A defect pair of substitutional Al on the Hf site and a Li interstitial in monoclinic hafnium oxide (space group P21/c, no. 14) (charge +1, spin 1/2, about C1 symmetry, nucleus: Hf with 7 O at 2.06 to 2.21 Å, 3.19 Å from the atom with the most spin) was studied in HSE06 (remark: the isotropic part lacks core polarization), where its isotropic ¹⁷⁷Hf hyperfine coupling a equals -8.26 MHz and its axial ¹⁷⁷Hf hyperfine coupling b (A∥ = a + 2b) equals -0.40 MHz.